First-principles data

compound & space group & system & method & lattice constant a [Å] & lattice constant c [Å] & mean distance from the doped site to its 8 nearest neighbours [Å] & change in volume per atom [%] \\
\hline
CuZn & R-3m & Hf substituting for Zn, under +1.5% of biaxial strain in the (111) plane, 1 in 16 & GGA-PBEsol & 4.182 & 5.070 & 2.644 & 1.297 \\